Simulation summary

Hf4SnC3 (P63/mmc) by r2SCAN -> density 12.09 g/cm³, energy above competing phases 0 meV/atom, cohesive energy 7.43 eV/atom, states at Fermi level 0.27 per eV per atom
Sc₂NbCrC₃ (C2/m, no. 12) by r2SCAN -> density 4.89 g/cm³, energy above competing phases 100 meV/atom, cohesive energy 6.34 eV/atom, states at Fermi level 0.41 per eV per atom
CaAs₂P (P1̄, no. 2) by r2SCAN+rVV10 -> density 4.16 g/cm³, energy above competing phases 5 meV/atom, cohesive energy 3.68 eV/atom
ordered InAs₀.₂₅P₀.₇₅ (Amm2, no. 38) by r2SCAN+rVV10 -> density 4.98 g/cm³, energy above competing phases 4 meV/atom, cohesive energy 3.39 eV/atom